First-principles data

1. In-Ga-Zn oxide (amorphous, 2:1:1 metal atomic ratio), O atom (bonded to 2 In and 1 Ga; 3.67 Å from the defect) at interstitial H (charge -1; as a hydroxyl; nearest metals Zn at 2.1 Å, Zn at 2.3 Å, Ga at 2.3 Å, In at 2.7 Å and In at 3.0 Å): LAK on r2SCAN geometries (remark: such values missed their lab check; a learned potential made the glass; it may ionize in a larger cell; metals trap two of the electrons, and in HSE06 such forms are almost never as stable as charge +1) ¹⁷O quadrupolar coupling constant C_Q -3.30 MHz